Simulation summary

LiSbS2 in P4/mmm, pressure: 4 GPa / WC (remark: doubtful: it includes the strain energy of another functional's geometry) / enthalpy with the Pmmm phase taken as zero: -290.6 meV/atom
RbPbI2Br in Pmmm, pressure: 1.5 GPa, input structure: P21/m / DFT (r2SCAN) / enthalpy with the Pmmm phase taken as zero: -0.050 meV/atom